First-principles data

[HSE06 ΔSCF on r²SCAN+rVV10 geometries] hydroxylated (0001) surface of α-Al2O3 with a bridging OH density of 15.3 nm⁻², O atom (in C10H14IrO4; bonded to C and Ir; O-C 1.29 Å, O-Ir 2.05 Å) of the adsorbed product of the step O-H* + Ir(acac)3 → O-Ir(acac)2* + Hacac, coverage 0.73 per nm² (remark: its lab check passed, but had no case like this; the product may have lower forms): O 1s core-electron binding energy (CEBE) from the adsorbate-free substrate's vacuum level on a scale anchored to one measured line = 535.75 eV, oxygen 1s core-electron binding energy shift (ΔCEBE) from the same level in the substrate = 1.60 eV
[HSE06 ΔSCF on r²SCAN+rVV10 geometries] amorphous SiO2 bearing 4.1 OH groups per square nanometer, surface O atom (bonded to Si, and to Al of the adsorbate; level with the adsorbate-free surface's top heavy atom; one of 2 alike) beside the adsorbed product of the step O-H* + O-AlEt2* → (O)2AlEt* + C2H6 (earlier: AlEt3 monomer binds at O-H and loses Et as C2H6), coverage 0.69 per nm² (remark: its lab check passed, but had no case like this; one small patch, and a learned potential made the glass; the surface is metastable, as it has a lower form; the product may have lower forms): O 1s core-electron binding energy (CEBE) from the adsorbate-free substrate's vacuum level on a scale anchored to one measured line = 537.62 eV, oxygen 1s core-electron binding energy shift (ΔCEBE) from the same level in the substrate = -0.55 eV
[PBEsol ΔSCF on r²SCAN+rVV10 geometries] hydroxylated monoclinic HfO2(-111) surface (2.3 terminal OH/nm², 2.3 bridging OH/nm²), surface O atom (bonded to 3 Hf, and to Cl of the adsorbate; 1.1 Å below the adsorbate-free surface's top heavy atom) beside intact adsorbed ClF3, coverage 0.76 per nm² (remark: its lab check passed, but had no case like this; partly dissociated, with a bond stretched by over 18%; at best metastable, as a reacted form is lower): O 1s core-electron binding energy (CEBE) from the adsorbate-free substrate's vacuum level on a scale anchored to one measured line = 536.27 eV, oxygen 1s core-electron binding energy shift (ΔCEBE) from the same level in the substrate = 0.92 eV